Simulation summary

## AgCu2BiF8 (space group #97), neutral fluorine vacancy defect (VF), calculated in a cell of 24 atoms
SCAN+rVV10 results
total spin moment m_s of the cell: 3 Bohr magnetons
max. atomic spin moment m_s: 0.751 Bohr magnetons

## NaScAg2Cl6 (space group #146), mercury atom occupying a silver lattice site (HgAg) (site 2 of 2), site fraction 1/8
r²SCAN results
total spin moment m_s of the cell: 1 Bohr magnetons
max. atomic spin moment m_s: 0.417 Bohr magnetons